Simulation summary

r2SCAN-D4/SMD//B3LYP-D4 gives the Si-Cl cleavage reaction between the OH⁻ anion and halogen-etched silicon in aqueous media (cluster model: SiH(SiH3)2-Cl) (direct mechanism with no adduct intermediate, 3 additional explicit waters, etchant concentration 1 mol/L) (remark: this method missed its lab check; rough, as its top isn't a saddle) a maximum Gibbs energy rise from the reactants or any minimum to a later transition state at 25 °C of 36.1 kJ/mol and a lg(k/s⁻¹) per bond from Eyring theory at 25 °C and c(etchant) = 1 mol/L of 6.5. ωB97M-V/C-PCM//B3LYP-D4 predicts that acidic Si–O hydrolysis (cluster: Si(OSiH3)2(OCH3)-OSiH3, model for: SiO2, etchant: aq. H3O⁺) (with 3 extra explicit water molecules and 1 M etchant, via an associative route other than the lowest route identified) (remark: this method missed its lab check; probably too high, as the hydronium must stay beside the bond) has a maximum Gibbs energy rise from the reactants or any minimum to a later transition state at 25 °C of 99.1 kJ/mol. r2SCAN-D4/SMD//B3LYP-D4 gives Si–Si scission in Si(SiH3)(OH)2-SiH3 (Si cluster model) by HO2⁻ in water without O–O scission (with 3 extra explicit water molecules and 1 M etchant, via an associative route other than the lowest route identified) (remark: this method missed its lab check) a maximum Gibbs energy rise from the reactants or any minimum to a later transition state at 25 °C of 39.5 kJ/mol. ωB97M-V/C-PCM//B3LYP-D4 predicts that the aqueous cleavage of the B-N bond of B(OH)2-NHB(NH2)2 (a cluster model of boron nitride) by HF (3 further explicit waters, etchant at 1 mol/L, an alternative to the lowest path found, associative path) (remark: this method missed its lab check) has a maximum Gibbs energy rise from the reactants or any minimum to a later transition state at 25 °C of 69.0 kJ/mol.